Computed values

r2SCAN+rVV10 predicts that a Bi2InS4Cl(10-1) slab (C2/m) (outermost layer S, subsurface S and Bi, from the bulk band edges) has an ionization potential (IP) of 6.83 eV.